DFT results

HSE06 hybrid DFT run on bixbyite indium sesquioxide (#206), cadmium on the indium site, In site with C2 symmetry, charge state -1 finished: minimum principal value of the onsite force-constant tensor Φii of the cadmium atom = 7.1 eV/Å², on-site force constant of Cd along the intermediate principal axis = 10.9 eV/Å², on-site force constant of Cd along the stiffest direction = 13.3 eV/Å²